Computed values

At the PBE0-D3(BJ)//ωB97X-D3(BJ) level, the gas-phase dissociative ionization e⁻ + Ge(allyl)Cl3 → GeCl3 + allyl⁺ + 2 e⁻ (remark: not checked against measurements) shows a 0 K thermochemical threshold energy of 10.73 eV. According to HISS + one-dimensional multiphonon theory with HSE06 coupling, a germanium dopant on a nitrogen site in β-silicon nitride [#176] (3-fold Si-coordinated N site, mean distance 1.73 Å, total magnetic moment 1 μB for q = +2 and 0 μB for q = +1) (remark: one charge is never the lowest (negative U); such values missed their lab check badly, and real capture can be far faster) has a σp (direct multiphonon, 300 K, q = +1) of 6.5e-22 cm². According to a mean-field microkinetic model on r2SCAN+rVV10//rev-vdW-DF2 (worse than guessing on published processes), thermal ALD of Mo on Mo(321) from MoO2I2, then Al(CH3)3 (doses: 10 Pa for 2 s then 100 Pa for 10 s, with 5 s purges) (remark: this model missed its lab check; every site acts as a step edge in the model; saturation is unsure, as dense layers rebuild the surface; no growth of Mo, with solid C favoured; that may be false, as this functional puts deposition too far uphill) has a net growth per cycle (GPC) of Mo at 100 °C of 0.00 atoms/nm². At the r2SCAN+rVV10 level, the reaction Al-O + H2O → Al-OH + H-O of one molecule with one Al-O bond in MgAl2O4 (amorphous) (single typical site: bond length 1.78 Å, Al under attack with 4 O neighbors, departing O with 3 Al neighbors and angles to the bond of 112° and 117°) (remark: not checked against measurements; a learned potential made the glass; other bonds change too; the search is unsure in glasses with a metal) shows an energy of the pre-reaction complex relative to the gas-phase molecule and the bare glass of 0.08 eV. According to r2SCAN, substitutional H on the N site at a mixed-type threading dislocation with b = a + c in GaN (gallium nitride) [#186] (1/3⟨11-23⟩(1-100) slip system, dislocation line along [0001], lowest-energy core configuration found, 1 defect per 10.4 Å of dislocation length) has a nearest-neighbor distance of H at the dislocation core, charge state +2 of 1.67 Å, a Loewdin partial charge of the hydrogen atom at the dislocation core, for overall defect charge +2 of -0.11 e, a distance r from the core center, most stable site, charge state +2 of 4.7 Å and an excess Voronoi cell volume in the defect-free core at its preferred segregation site (charge state +2) of 3.2 %. According to LAK on r2SCAN geometries, an O atom (bonded to 4 In; 2.65 Å from the defect) at an O vacancy holding two H (charge +2; as one H on metal and a hydroxyl; the missing O was bonded to 3 In and 1 Ga; nearest metals In at 2.2 Å, In at 2.2 Å, In at 2.3 Å, Ga at 2.4 Å and In at 3.1 Å) in amorphous indium gallium zinc oxide with an atomic ratio of In:Ga:Zn = 4:1:1 (remark: such values missed their lab check; a learned potential made the glass) has an oxygen-17 quadrupolar coupling C_Q of 2.77 MHz. At the HSE06 on r2SCAN+rVV10 geometries level, 1L-MoS2 on polar 1L-CuBiP2S6 (MoS2 (2×2) on the copper side of the polar monolayer (1×1), the latter strained to match and polarized toward the interface) (remark: not checked against measurements) shows a calculated VBM–CBM gap of 2.07 eV. At the r2SCAN+rVV10 level, the etch step NF3(g) → F (on 3 Ag) + NF2 (near the surface, with no covalent bond to it) (NF3 breaking its N-F bond) on adsorbate-free Ag(111) (periodic surface cell, 1.15 nm² in area) (remark: not checked against measurements; the path was followed in a higher electronic state) shows an E(product) − E(separated reactants) of -1.42 eV. At the detailed balance with unit sticking on RPBE//rev-vdW-DF2 level, TiF3 on the Si-terminated (021) facet of TiSi2 in the C49 structure (axis convention a < c < b) (remark: the same calculation in rev-vdW-DF2 missed its lab check on binding energies; the surface itself rearranges) shows a log₁₀ of the desorption rate coefficient in s⁻¹ at 200 °C of 5.9, a log₁₀ of the desorption rate coefficient in s⁻¹ at 300 °C of 8.0 and a log₁₀ of the desorption rate coefficient in s⁻¹ at 400 °C of 9.4. At the PBE0-D3(BJ) on r2SCAN+rVV10 geometries level, the reaction Si-O + H2 → Si-H + H-O of one molecule with one Si-O bond in amorphous SiOC (9 at.% C, no H, modeled as Si42C10O64) (site selected as typical, Si–O distance 1.61 Å, first shell of 4 O for the attacked Si and 2 Si for the leaving O, Si–O–Si = 121°) (remark: the glass is a bond-switching model; the attacked bond doesn't fully break) shows a calculated zone-centre energy gap of the cell at the reaction's saddle point of 7.19 eV and a calculated Γ-point electronic gap of the cell in the reaction's final state of 7.04 eV. According to rev-vdW-DF2, atomic Al adsorbed on Al-terminated θ-CuAl2(001) precovered with 10.9 Al per nm² (1.46 nm² cell) (remark: an adsorbed state may be short-lived) has a q_ads (Bader) of 0.18 e, a work function shift upon adsorption of 0.04 eV and a highest harmonic wavenumber of the adsorbate of 195 cm-1. At the RPBE on r2SCAN+rVV10 geometries level, a single Cu adatom on free-standing monolayer h-BN with an H-terminated six-atom ring vacancy (6 rim atoms, one H each) (remark: the same calculation in r2SCAN+rVV10 missed its lab check) shows a binding strength at the deepest site, measured from the isolated atom (positive if bound) of 0.00 eV, a saddle-point energy for permeation relative to the free atom of 0.57 eV, a lowest-energy-site energy with respect to an adatom on the pristine monolayer of -0.12 eV and a transition-state energy for passing through the sheet, relative to an adatom on the pristine sheet of 0.45 eV. According to r2SCAN, Cl on the Al site at the coincidence interface between RuAl(110) and Ta-terminated TaN(0001) in the WC structure (areal solute density 1/1.51 nm⁻², commensurate 6:10 surface cells, θ = 24.7°, ε(TaN) = 1.6%, -0.5%) (remark: not checked against measurements; an idealized interface, with no sites tried inside the TaN; its electronic state is unsure; the host has moments that may be an artifact; may not be fully relaxed; the conductor would break within itself first) has a bulk-to-free-surface segregation energy of a substitutional solute, bulk RuAl to RuAl fracture surface (negative ⇒ segregation favoured) of -3.68 eV. According to PBEsol (partly with r2SCAN force constants) + T-matrix and Boltzmann transport, a molybdenum dopant on a boron site in zincblende boron phosphide [#216] (defects of charge -1 at 1 × 10²⁰ cm⁻³, no scattering by free electrons or holes) (remark: the same calculation in r2SCAN missed its lab check on dopants that give free carriers; from a small supercell, whose images affect the defect strongly) has a LTC at 300 K with a 20 nm boundary MFP of 24.9 W/m-K, a LTC at 300 K with a 100 nm boundary MFP of 52.0 W/m-K and a LTC at 300 K with a 1000 nm boundary MFP of 81.3 W/m-K. At the HSE06 on r2SCAN+rVV10 geometries level, a freestanding (001)-oriented tetragonal ZrO2 (P42/nmc) thin film with a thickness of 6 cation layers (H2O adsorbed on both surfaces at 4 per 26 Å² each, indexed to lattice parameters 3.6, 3.6 and 5.2 Å) (remark: not checked against measurements) shows a parent-crystal ΔE vs. bulk monoclinic (P21/c) of 95.3 meV per cation. According to DD-r2SCAN, a rhenium dopant on a hafnium site in monoclinic hafnium oxide (μ_tot(q = -2) = 3 μB, μ_tot(q = -3) = 2 μB, q = -3 in a metastable atomic configuration) (remark: one charge is never the lowest (negative U); the spin is unsure; such barriers missed their lab check, and real ones can be far lower) has a classical activation energy for electron capture at charge -2, from the CC diagram of 0.05 eV and a Marcus barrier for electron capture in charge state -2 of 0.05 eV. At the PBEsol level, Pca2₁ Hf0.5Zr0.5O2 with 6.25% La on cation sites, compensated by vacancies on 1.56% of O sites (Hf15Zr15La2O63 SQS (one configuration), (111) film strained biaxially by 0%, collective polarization reversal with role reversal of polar and spacer layers) (remark: not checked against measurements) shows an energy difference between the reversed and initial states at fixed dopant positions of 26.8 meV per formula unit and a ½ΔP on switching, c-axis component of 46.7 μC cm⁻². According to r2SCAN+rVV10, a freestanding (0001)-oriented film of wurtzite AlN (P63mc, 6 cation layers thick) (2×2 supercell, 3 Cl⁻ adsorbed on the positive surface and as many H⁺ on the negative surface per 33 Å² cell) (remark: not checked against measurements) has an out-of-plane distance between metal-ion layers 1 and 2, numbered from the positively poled face of 2.516 Å, an out-of-plane distance between metal-ion layers 2 and 3, numbered from the positively poled face of 2.495 Å, an out-of-plane distance between metal-ion layers 3 and 4, numbered from the positively poled face of 2.496 Å, an out-of-plane distance between metal-ion layers 4 and 5, numbered from the positively poled face of 2.496 Å and an out-of-plane distance between metal-ion layers 5 and 6, numbered from the positively poled face of 2.500 Å. According to transition-state theory on rev-vdW-DF2//r2SCAN+rVV10, the reaction O-H* + Ru(tmm)(CO)3 → O-Ru(CO)3(tmm·H)* (Ru(tmm)(CO)3 = tricarbonyl(trimethylenemethane)ruthenium) at a full inhibitor layer of acetic acid (bound by AcOH + OH* → C2H3O2* + H2O; 5.7 per nm²), less one molecule per cell, on wurtzite CoO(0001) with 5.7 bridging OH per nm² (a model of cobalt's native oxide) (1.40 nm² cell, gas at 10 Pa) (remark: not checked against measurements; a higher saddle may lie on the way; an unconfirmed saddle; other bonds change too; this method nearly closes the oxide's gap; with estimated vibrations) has a log kb (base 10, backward reaction, s⁻¹) at 250 °C of -4.0. At the r2SCAN level, a Ga atom (bonded to 4 O; 2.80 Å from the defect) at interstitial H (charge -1; as a hydroxyl; nearest metals Ga at 2.4 Å, Zn at 2.5 Å, Ga at 2.8 Å, Ga at 2.9 Å and In at 3.0 Å) in amorphous In-Ga-Zn oxide (In:Ga:Zn = 4:2:3) (remark: not checked against measurements; a learned potential made the glass; it may ionize in a larger cell; metals trap two of the electrons, and in HSE06 such forms are almost never as stable as charge +1; includes a lasting rearrangement of the glass; without the cell's charged background, about 0.2 eV higher per unit of positive charge; with the core hole its sign may differ) shows a Ga 1s binding energy shift without final-state effects, relative to the Ga average in the defect-free film of 0.00 eV and an initial-state gallium 1s core-electron binding energy minus that of the same atom without the defect of 0.12 eV. At the HSE06 on r2SCAN geometries level, an O atom (bonded to 3 In; to 4 In without the defect; 3.30 Å from the defect) at interstitial H (charge +1; as a hydroxyl; nearest metals Zn at 2.5 Å, In at 2.7 Å, In at 2.7 Å, In at 2.7 Å and Zn at 2.9 Å) in amorphous indium gallium zinc oxide with an atomic ratio of In:Ga:Zn = 2:1:3 (remark: such values missed their lab check; a learned potential made the glass; includes a lasting rearrangement of the glass) shows an oxygen-17 quadrupolar coupling C_Q of 5.40 MHz. At the r2SCAN+rVV10 level, EtOH adsorbed on a free monolayer of WS2 (0.72 intact molecules per nm²) shows an adsorbate net charge from Bader analysis of 0.00 e and a change in vacuum level on adsorption of -0.10 eV. At the r2SCAN level, interstitial hydrogen in amorphous indium gallium zinc oxide (In:Ga:Zn = 3:1:1) (charge +1, hydroxyl O bonded to In at 2.28, 2.30 and 2.31 Å, next O at 2.17 Å from H) (remark: a learned potential made the glass; this method's wavenumbers just missed their lab check) shows an O-H stretching frequency in the harmonic approximation of 3532 cm-1, a d(O–H) of 0.977 Å and a Bader charge of H of 0.58 e. According to HSE06 ΔSCF on r2SCAN geometries, an O atom (of a hydroxyl; neighbours Zn at 2.08 Å (which has 4 O), Ga at 2.13 Å (5 O), In at 2.18 Å (5 O); H at 0.974 Å; 0.97 Å from the defect) at interstitial H (charge +1; as a hydroxyl; nearest metals Zn at 2.5 Å, Ga at 2.5 Å, In at 2.6 Å, In at 3.4 Å and In at 3.4 Å) in a-InGaZnO4 (remark: a learned potential made the glass; without the cell's charged background, about 0.2 eV higher per unit of positive charge) has an O 1s chemical shift in binding energy, referenced to the average of all O sites in the defect-free film of 1.53 eV. According to harmonic transition-state theory on r2SCAN+rVV10//rev-vdW-DF2, the reaction hfac* + HCOOH* → Hhfac* + HCOO* on Ru(0001) (Hhfac: hexafluoroacetylacetone (enol), hfac: hexafluoroacetylacetonate) (remark: the same calculation in rev-vdW-DF2 missed its lab check on barriers) has a common logarithm of the rate constant of the back reaction in s⁻¹ per site, at 300 °C and unit coverages of 7.2. At the rev-vdW-DF2 level, an ordered monolayer of the silanetriol C8H20O3Si (O-H* + R-Si(OH)3 → O-Si(OH)2R* + H2O, R = octyl) on hydroxylated α-Al2O3(0001), with 15.3 bridging OH per nm² (remark: not checked against measurements; the silanes aren't cross-linked; a small difference, which magnifies errors) shows a ΔE_rxn per additional molecule for a coverage change from 3.41 to 5.11 nm⁻² (exothermic if negative) of 0.2 eV. At the a collision-limit estimate on ωB97M-V//PBE0-D3(BJ) level, the gas-phase reaction [In(NHtBu)3]2 → 2 In(NHtBu)3 (remark: not checked against measurements) shows a log10 of an upper bound on the high-pressure rate constant in s⁻¹ at 200 °C of -1.2, a log10 of an upper bound on the high-pressure rate constant in s⁻¹ at 300 °C of 2.9 and a log10 of an upper bound on the high-pressure rate constant in s⁻¹ at 400 °C of 5.8. According to PBEsol ΔSCF on r2SCAN+rVV10 geometries, a C atom (bonded to 2 O and C) of intact adsorbed EtCOOH on amorphous SiO2 after drying, with 1.4 free OH/nm² and exposed, strained Si centers (surface concentration Γ = 0.69 nm⁻²) (remark: not checked against measurements; one small patch, and a learned potential made the glass; the surface is metastable, as it has a lower form; at best metastable, as a reacted form is lower; less sure, as electrons probably drifted into a level that the hole pulls down) has a core-level C 1s binding-energy shift (relative to C bonded to 2 O and C in gaseous EtCOOH) of 0.76 eV. According to LDA, vacancy-compensated Fe-doped HfO2 in the antipolar Pbca structure, 6.25% Fe on cation sites, 1.56% V_O on O sites (zero stress, one Hf30Fe2O63 special quasirandom structure (SQS)) (remark: not checked against measurements) has an energy relative to the polar orthorhombic Pca2_1 phase of -12.8 meV per formula unit. According to HSE06 (relaxed in HSE06), an O vacancy holding two H in amorphous Ga-Zn oxide (Ga:Zn = 5:1) (mean over sites, Fermi level at the conduction band minimum, against ½O2 and ½H2) (remark: a learned potential made the glass; not checked against measurements) has an E_form, charge state +2 of 4.35 eV and an E_form, charge state 0 of 4.06 eV. At the PBEsol level, monoclinic (P21/c) Hf0.5Zr0.5O2 with Ba on 6.25% of the cation sites and Ta on 12.5% of the cation sites (stress-free, one quasi-random Hf13Zr13Ta4Ba2O64 cell) shows a tr(ε^S)/3 (static, relative) of 21.9, a smallest principal value of εr^S (static) of 17.6, a middle principal static relative permittivity at fixed strain of 23.4 and a largest principal static dielectric constant at fixed strain of 24.8. At the r2SCAN level, an O atom (bonded to 1 In and 2 Ga; 3.11 Å from the defect) at interstitial H (charge +1; as a hydroxyl; nearest metals Ga at 2.4 Å, In at 2.7 Å, Ga at 2.8 Å, Ga at 3.0 Å and In at 3.2 Å) in amorphous In-Ga mixed oxide with a molar In-to-Ga ratio of 2:1 (remark: such values missed their lab check; a learned potential made the glass) shows an oxygen-17 quadrupolar coupling C_Q of 2.27 MHz and an EFG asymmetry parameter η of 0.35.